V substituting for Ru in amorphous Ru₅₀Ti₅₀, mean across local environments, one per site by PBEsol on r²SCAN geometries (remark: the same calculation in r2SCAN missed its lab check; a learned potential made the glass; sites were chosen for an easy hop of the host's atom) -> activation energy of the vacancy hop relative to Ru's own (barrier difference less binding) 0.08 eV
Pt_Ru in a-Ru₈₀P₂₀, mean across local environments, one per site by PBEsol on r²SCAN geometries (remark: the same calculation in r2SCAN missed its lab check; a learned potential made the glass; sites were chosen for an easy hop of the host's atom) -> activation energy of the vacancy hop relative to Ru's own (barrier difference less binding) -0.24 eV